- Au2Al (Pnma), (001) surface plane, 4.4-Å-thick slab: r2SCAN+SOC (remark: doubtful: it includes the strain energy of another functional's geometry) specific surface energy 1.21 J m⁻²
- Nb3Rh2Cu2Al (Pmm2): GGA-PBEsol mean atomic volume 14.8 A^3/atom
- La2NiPtO6 (C2/m), Cr-on-Ni substitution, substituted fraction x = 1/4: r2SCAN+rVV10 (remark: not the ground state; doubtful: the moment doesn't fit the electron count, so bands are partly filled on this k-mesh) net spin magnetic moment per cell 9.114 Bohr magnetons, maximum spin magnetic moment on a single atom 2.651 Bohr magnetons
- β-Ta2N, Pb-on-Ta substitution, substituted fraction x = 1/18: mBEEF (remark: doubtful: it includes the strain energy of another functional's geometry) energy of substitution 4.81 eV